DFT results

We ran r2SCAN+rVV10 on the reaction O-BMe2* + O3 → O-BMe(OOOMe)* (oxidant's insertion; following O-H* + BMe3 → O-BMe2* + CH4; the grafted B is bonded to one O of the surface) on hydroxylated α-cristobalite SiO₂(101) with 4.9 single silanols per nm² (1.63 nm² slab cell) (remark: not checked against measurements) and found that its binding energy before reaction (negative if bound) is -0.33 eV and its reaction energy at the most stable site found, from separated reactants to product is -3.52 eV.